DFT results

Task: estimate the PBE+D3 result for Al1 Ga1 Sb2 [P4̄m2, no. 115].
Answer: volume per atom 30 Å³ per atom

Task: estimate the GGA-PBEsol result for rock-salt LiF.
Answer: theoretical density 2.679 g/cm3, average nearest-neighbor distance 2.003 Å, a 4.006 Å and average distance from the F site to its 6 nearest neighbors 2.003 Å
As measured, it has a density of 2.64 g/cm³ (cubic, 298 K) and a = 4.026 Å.